Calculations on Ta2W4Ga5B3 in C2 with r²SCAN yield an avg. distance from Ga to its 2 NNs of 2.369 Å.